Simulation summary

Within r2SCAN meta-GGA, Na4Sr2O(PO4)2 (I4/m, no. 87) is found to have a calculated lowest direct bandgap of 4.14 eV.
In the lab, Li3Bi (Fm-3m) shows a formation enthalpy of -0.6019 eV/atom. Li3Bi intermetallic (P3m1, no. 156) was studied in r2SCAN meta-GGA, where its formation enthalpy equals -0.61 eV/atom.
Within r2SCAN+rVV10, Sr2FeO3Br (P4/nmm) is found to have an energy separation between spin-up and spin-down conduction band minima of 0.00 eV.
Within r2SCAN meta-GGA, CsBiF4 (R-3m) is found to have a net spin moment of 0.00 Bohr magnetons per atom.